| formula | space group | method | remark | mixing energy relative to Ge2As2O and Ti2As2O in the Cmc21 structure [meV per atom] |
|---|---|---|---|---|
| monoclinic TiGeAs2O | P21, #4 | r2SCAN meta-GGA | doubtful: it includes the strain energy of another functional's geometry | 105.7 |